First-principles data

Compound, Symmetry, Case, Theory, Remark, Result
gaseous Pd(CO)4, -, name: tetracarbonylpalladium, ωB97M-V without VV10//ωB97X-D3(BJ), -, electric dipole moment 0.00 D
amorphous In-Ga-Zn oxide (In:Ga:Zn = 1:2:1), -, "In atom (bonded to 6 O; 3.52 Å from the defect) at an O vacancy holding one H (charge -1; as H on metal; the missing O was bonded to 1 Ga and 3 Zn; nearest metals Zn at 1.7 Å, Zn at 1.8 Å, Zn at 2.3 Å, Ga at 2.8 Å and In at 3.5 Å)", r2SCAN, "such values missed their lab check, which had only other elements; a learned potential made the glass; metals trap two of the electrons, and in HSE06 such forms are almost never as stable as charge +1", quadrupole coupling constant C_Q of ¹¹⁵In 140 MHz; EFG asymmetry parameter η 0.35
amorphous ZrF4, -, "top Zr atom (originally bonded to 6 F) carrying 3 CH3 (the surface has 3 F fewer), periodic surface cell, 1.39 nm² in area", r²SCAN+rVV10, one site of one small amorphous model, atomic charge of Zr from Bader analysis 2.48 e; total net charge on the ligands (Bader) -1.40 e; outward displacement Δz of the zirconium atom 0.29 Å; minimum Zr-surface bond length 2.07 Å; number of surface bonds retained by the Zr atom 4
amorphous In-Ga oxide (In:Ga = 1:1), -, "O atom (neighbours Ga at 1.84 Å (which has 4 O), Ga at 1.88 Å (4 O), In at 2.08 Å (5 O); 3.06 Å from the defect) at interstitial H (charge -1; as H on metal; nearest metals In at 1.7 Å, In at 2.0 Å, Ga at 3.2 Å, Ga at 3.5 Å and In at 3.5 Å)", LAK on r²SCAN geometries, such values missed their lab check; a learned potential made the glass; usually not the lowest form at this charge; includes a lasting rearrangement of the glass, electric quadrupole coupling constant C_Q of the O-17 nucleus 5.34 MHz; EFG asymmetry parameter η 0.32
NiCl2(10-14) facet, -, "reaction Ni* + N2H4(g) → Ni(N2H4)* at a top Ni atom (originally bonded to 5 Cl), periodic surface cell, 1.44 nm² in area", HSE06-D3(BJ)//r²SCAN+rVV10, not checked against measurements, ligand uptake energy (negative = exothermic) -1.28 eV
clean Si(001)-(2×1) with one Sn atom in the nearest equivalent top-layer site not bonded to the reaction site, -, "reaction SiH4(g) → SiH3* + H* (dissociative adsorption) at the two atoms of one dimer (bare Si and bare Si), slab model with a 2.36 nm² lateral cell", r²SCAN+rVV10, -, "Si-Si internuclear distance across the new bond in the optimized product structure 2.34 Å; H–Si distance for the bond formed in the reaction, in the product 1.49 Å"
clean Mo(110) surface, -, "C atom (bonded to N and 2 C, and to Mo of the surface; C-N 1.40 Å, C-C 1.41 to 1.45 Å, C-surface Mo 2.19 Å) of intact adsorbed benzotriazole, adsorbed at a surface density of 0.89 × 10¹⁴ per cm²", r²SCAN ΔSCF on r²SCAN+rVV10 geometries, "its lab check passed, but had no case like this", C 1s core-electron binding energy (CEBE) from EF on a scale anchored to one measured line 285.42 eV
α-cristobalite SiO2(101) with 4.9 single silanols per nm², -, "reaction O-GaMe2* + O3 → O-GaMe(CH2-OOOH)* (oxidant's insertion; following O-H* + GaMe3 → O-GaMe2* + CH4; the grafted Ga is bonded to one O and one OH of the surface), 1.63 nm² cell", r²SCAN+rVV10, not checked against measurements, "overall reaction energy, from the separated reactants to the product -2.19 eV; reaction energy for the lowest-energy site found, from separated reactants to product -2.27 eV"
reaction Zr(CH3NCH2)(N(CH3)2)* → Zr(N(CH3)2)* + CH3NCH2* on Si-terminated ZrSi2(021) (axes c < a < b), -, -, rev-vdW-DF2, this method missed its lab check; the saddle has no imaginary mode on a rigid slab, energy barrier for the surface reaction from the adsorbed initial state 1.12 eV
"Ge(111), with one Cl on each top Ge atom", -, surface Ge atom (bonded to Cl and 3 Ge; 2.2 Å below the surface's top heavy atom; one of 9 alike), r²SCAN ΔSCF on r²SCAN+rVV10 geometries, a 3p hole stands in for the 3d one, vacuum-referenced Ge 3d5/2 core-level binding energy calibrated against one experimental peak 35.90 eV; Ge 3d5/2 chemical shift referenced to the substrate's own Ge 3d5/2 line 0.46 eV; initial-state Ge 3d5/2 chemical shift referenced to the substrate signal 0.26 eV; final-state contribution to the Ge 3d5/2 core-level shift relative to the substrate peak 0.20 eV
clean W(110) surface, -, "surface W atom (bonded to H and 10 W, and to Si of the adsorbate; 0.1 Å above the adsorbate-free surface's top heavy atom; one of 6 alike) beside reacted trisilylamine (split into H8NSi3 (on W) and H (on W)), adsorbed at a surface density of 0.88 × 10¹⁴ per cm²", PBEsol ΔSCF on r²SCAN+rVV10 geometries, "its lab check passed, but had no case like this; other products may be lower", W 4f7/2 core-electron binding energy (CEBE) from EF on a scale anchored to one measured line 31.10 eV; W 4f7/2 chemical shift referenced to the substrate's own W 4f7/2 line -0.29 eV
gas-phase dissociation TaCl3(OiPr) → TaCl2(OiPr) + Cl, -, -, PBE0-D3(BJ)//ωB97X-D3(BJ), not checked against measurements, "bond strength (BDE, 0 K) 4.37 eV"
gas-phase reaction Zn(C2H5)(acac) → Zn(C2H5)(CH3) + CH3C(O)CHCO, -, acac: acetylacetonate, optB88-vdW//PBE0-D3(BJ), not checked against measurements, enthalpy change for the reaction at 298 K 205.4 kJ mol⁻¹
amorphous InGaZnO4 (cooled at 3 K/ps), -, "O atom (bonded to 1 In, 1 Ga and 1 Zn; to 2 In, 1 Ga and 1 Zn without the defect; 2.66 Å from the defect) at an O vacancy (charge 0; the missing O was bonded to 1 In, 1 Ga and 2 Zn; nearest metals Zn at 1.4 Å, Zn at 1.7 Å, In at 2.3 Å, Ga at 2.7 Å and Ga at 3.1 Å)", r2SCAN, not checked against measurements; a learned potential made the glass; includes a lasting rearrangement of the glass; with the core hole its sign may differ, initial-state O 1s binding energy relative to the average for oxygen in the defect-free film -0.22 eV; initial-state O 1s core-level binding energy shift relative to the same atom in the defect-free structure -0.26 eV
α-LuAlB4, -, "r2SCAN-relaxed structure, c < a < b", PBEsol + Boltzmann transport with a constant mean free path, not checked against measurements, "transverse ordinary magnetoresistance Δρ/ρ0 (three-axis mean, B × mean free path = 100 T·nm) 4.1 %; transverse ordinary magnetoresistance Δρ/ρ0 (three-axis mean, B × mean free path = 1000 T·nm) 68 %; longitudinal Lorentz-force magnetoresistance Δρ/ρ0 (three-axis mean, B × mean free path = 100 T nm) 2.1 %; longitudinal Lorentz-force magnetoresistance Δρ/ρ0 (three-axis mean, B × mean free path = 1000 T nm) 23 %"
gaseous Zr(NH2)2, -, name: diamidozirconium, B2GP-PLYP-D3(BJ)//ωB97X-D3(BJ), "not checked against measurements; a ground state's spin is unsure; not a one-electron transition, so may not be a spectrum's first strong band", vertical ionization potential 6.09 eV
"Si(111), with one Cl on each top Si atom", -, "recoil ejection of Cl from the surface, kick 25° from the outward normal at a random open azimuth to the Cl atom, which has 1 Cl-Si bond to the surface and is outermost, 1.15 nm² cell at 0 K", RPBE on r²SCAN geometries, the same calculation in r2SCAN missed its lab check on differences between elements' cohesive energies, energy required to fully detach neutral Cl without re-optimisation of any atomic positions 3.68 eV
disilicon dinitride oxide, Cmc21, "Sn_Si, charge -1, spin 1/2, about C1 symmetry, nucleus: N with 2 Si at 1.68 to 1.69 Å and 1 Sn at 2.11 Å, 2.11 Å from the atom with the most spin", r²SCAN on HSE06 geometries, this charge is never the stable one, ¹⁴N nuclear quadrupole coupling constant -2.09 MHz; Voronoi atomic spin population ρ 0.012 electrons
the reaction N2H4* → 2 NH2* on Ru(0001) precovered with 0.6 cymene per nm², -, "1.59 nm² cell, cymene: p-cymene", r²SCAN+rVV10//rev-vdW-DF2, the same calculation in rev-vdW-DF2 missed its lab check on clean surfaces' barriers; the clean surface's cell may differ in width, "TS energy shift, covered minus clean surface, gas-referenced 0.28 eV"
hydrogen-passivated Si0.5Ge0.5(100)-2×1 surface (one H on each dimer atom), -, "C atom (in C2H5O2; bonded to 3 H and C) of reacted acetic acid (turned into C2H5O2 (with H from the slab, on Si)), adsorbed at a surface density of 0.82 × 10¹⁴ per cm²", PBEsol ΔSCF on r²SCAN+rVV10 geometries, one random arrangement of the alloy; other products may be lower, "C 1s core-level binding energy (CLBE, from the surface's pre-adsorption vacuum level, aligned to one measured peak) 289.92 eV"
"Sc-doped wurtzite AlN with Sc on 33.3% of cation sites, filling adjacent (0001) planes one after another", -, "no external stress, supercell composition Al32Sc16N48, one polar domain", r2SCAN, -, "33 component of the piezoelectric strain tensor d 9.1 pm/V; 31 component of the piezoelectric strain tensor d -3.7 pm/V; 15 component of the piezoelectric strain tensor d -5.3 pm/V; d33,f of a substrate-clamped film along the c axis 5.71 pm/V"
W substituting for one Rh atom at a depth of 3.7 Å in Rh(100), -, -, BEEF-vdW on rescaled rev-vdW-DF2 geometries, the same calculation in rev-vdW-DF2 missed its lab check on pure metals, reaction energy ΔE for host + W(s) → W-substituted host + Rh(s) -0.82 eV
the reaction NH2NH* → NH2* + NH* on Ir(211), -, -, optB88-vdW//rev-vdW-DF2, not checked against measurements, reaction energy with each species adsorbed separately -1.82 eV
amorphous Ga2O3, -, "Ga atom (neighbours O at 1.87, 1.88, 1.93, 1.98 and 2.02 Å; nearest metal Ga at 2.82 Å; 2.64 Å from the defect) at interstitial H (charge +1; as a hydroxyl; nearest metals Ga at 2.5 Å, Ga at 2.6 Å, Ga at 2.9 Å, Ga at 3.0 Å and Ga at 3.3 Å)", HSE06 ΔSCF on r²SCAN geometries, "not checked against measurements; a learned potential made the glass; without the cell's charged background, about 0.2 eV higher per unit of positive charge", Ga 2p core-level binding energy shift relative to the Ga average in the defect-free film 0.36 eV